Calculated properties

Rb3BaNi2F9 (No. 164) | r2SCAN+U | magnetic moment per atom: 0.00 μB per atom